DFT results

- disodium disilicate in #37: r2SCAN+rVV10 STH binding energy 1.09 eV, ε<sub>STH</sub> − ε<sub>VBM</sub> 2.59 eV